Computed values

gaseous Hf2Cl8 in the saturated vapor over solid HfCl4, chain structure, space group P2/c, 2 formula units per primitive cell by rev-vdW-DF2 (remark: this method missed its lab check on differences between like compounds; melting and decomposition are ignored; this functional's sublimation energies depend on the pseudopotentials) -> mole fraction (at the temperature where the vapor pressure is 1 Torr) 2.5e-06
gaseous Zr2(NMe2)8 in the saturated vapor over solid Zr2(NMe2)8, molecular crystal, space group C2/c, 2 formula units per primitive cell, hypothetical packing copied from the Hf analogue by r2SCAN-D4//rev-vdW-DF2 (remark: the same calculation in rev-vdW-DF2 missed its lab check on differences between like compounds; melting and decomposition are ignored; this method overstates metal-organics' vapor pressures, on average over tenfold; a very soft mode may overstate the entropy and pressure) -> mole fraction (at the temperature where the vapor pressure is 1 Torr) 2.5e-09
gaseous InC9F6H16NO2 in the saturated vapor over solid In2(C7H10F6NO2)2(Me)4 (C7H10F6NO2 has SMILES COCCNCC([O-])(C(F)(F)F)C(F)(F)F), molecular crystal, space group P21/c, 2 formula units per primitive cell by PBE0-D4//rev-vdW-DF2 (remark: the same calculation in rev-vdW-DF2 missed its lab check on differences between like compounds; melting and decomposition are ignored; this method overstates metal-organics' vapor pressures, on average over tenfold) -> mole fraction (at the temperature where the vapor pressure is 1 Torr) 0.92
gaseous Rh2(C11H19N2)4 in the saturated vapor over solid Rh2(C11H19N2)4 (C11H19N2 has SMILES CC(C)(C)c1cc(C(C)(C)C)[n-]n1), molecular crystal, space group C2/c, 2 formula units per primitive cell by rev-vdW-DF2 (remark: this method missed its lab check on differences between like compounds; melting and decomposition are ignored; this method overstates metal-organics' vapor pressures, on average over tenfold; this functional's sublimation energies depend on the pseudopotentials) -> mole fraction (at the temperature where the vapor pressure is 1 Torr) 1
gaseous GaC9H19N2 in the saturated vapor over solid Ga2(C7H13N2)2(Me)4 (C7H13N2 has SMILES CC(C)[N-]C1=NCCC1), molecular crystal, space group P21/c, 2 formula units per primitive cell, hypothetical packing copied from the Al analogue by r2SCAN-D4//rev-vdW-DF2 (remark: the same calculation in rev-vdW-DF2 missed its lab check on differences between like compounds; melting and decomposition are ignored; this method overstates metal-organics' vapor pressures, on average over tenfold) -> mole fraction (at the temperature where the vapor pressure is 1 Torr) 1
gaseous ZnCl2 in the saturated vapor over solid ZnCl2, framework structure, space group P21/c, 12 formula units per primitive cell by PBE0-D4//rev-vdW-DF2 (remark: the same calculation in rev-vdW-DF2 missed its lab check on differences between like compounds; melting and decomposition are ignored) -> mole fraction (at the temperature where the vapor pressure is 1 Torr) 0.99
gaseous Ti2(OiPr)4Cl4 in the saturated vapor over solid Ti2(OiPr)4Cl4, molecular crystal, space group P21/c, 2 formula units per primitive cell by r2SCAN-D4//rev-vdW-DF2 (remark: the same calculation in rev-vdW-DF2 missed its lab check on differences between like compounds; melting and decomposition are ignored; this method overstates metal-organics' vapor pressures, on average over tenfold; a very soft mode may overstate the entropy and pressure) -> mole fraction (at the temperature where the vapor pressure is 1 Torr) 2.5e-05
gaseous AlC8H18NO in the saturated vapor over solid Al2(C6H12NO)2(Me)4 (C6H12NO has SMILES CC([O-])=NC(C)(C)C), molecular crystal, space group C2 by r2SCAN-D4//rev-vdW-DF2 (remark: the same calculation in rev-vdW-DF2 missed its lab check on differences between like compounds; melting and decomposition are ignored; this method overstates metal-organics' vapor pressures, on average over tenfold) -> mole fraction (at the temperature where the vapor pressure is 1 Torr) 0.96
gaseous Cu2C4H6O4 in the saturated vapor over solid Cu(OAc), chain structure, space group P21/m, 4 formula units per primitive cell by r2SCAN+rVV10//rev-vdW-DF2 (remark: the same calculation in rev-vdW-DF2 missed its lab check on differences between like compounds; melting and decomposition are ignored; a free molecule has an imaginary mode) -> mole fraction (at the temperature where the vapor pressure is 1 Torr) 1
gaseous Ga2(NMe2)4(Me)2 in the saturated vapor over solid Ga2(NMe2)4(Me)2, molecular crystal, space group P21/c, 4 formula units per primitive cell, an ordered model of a disordered crystal by rev-vdW-DF2 (remark: this method missed its lab check on differences between like compounds; melting and decomposition are ignored; this method overstates metal-organics' vapor pressures, on average over tenfold; this functional's sublimation energies depend on the pseudopotentials) -> mole fraction (at the temperature where the vapor pressure is 1 Torr) 1
gaseous Mo2F8O2 in the saturated vapor over solid MoOF4, chain structure, space group P21/c, 8 formula units per primitive cell by rev-vdW-DF2 (remark: this method missed its lab check on differences between like compounds; melting and decomposition are ignored; this functional's sublimation energies depend on the pseudopotentials) -> mole fraction (at the temperature where the vapor pressure is 1 Torr) 0.0067
gaseous Al2(C4H10NO)2(Me)4 in the saturated vapor over solid Al2(C4H10NO)2(Me)4 (C4H10NO has SMILES CNCCC[O-]), molecular crystal, space group P21/c, 2 formula units per primitive cell by r2SCAN+rVV10//rev-vdW-DF2 (remark: the same calculation in rev-vdW-DF2 missed its lab check on differences between like compounds; melting and decomposition are ignored) -> mole fraction (at the temperature where the vapor pressure is 1 Torr) 0.28